First-principles data

Calculations on a two-dimensional crystal of Bi$_2$OS$_2$ with SCAN yield an E$_{vac}$ − E$_{CBM}$ of 3.38 eV.